## MoS₂ in P6₃/mmc, N replacing S (NS), in the growth environment that most promotes this defect
r2SCAN+rVV10 with HSE06 band edges results
remark: The perfect crystal gains by a distortion that a defect or a carrier set off in another calculation, so it is probably unstable at 0 K, and these numbers are for the undistorted form
formation energy (charge 0, Fermi level at VBM): 1.70 eV
formation energy (charge -1, Fermi level at VBM): 2.23 eV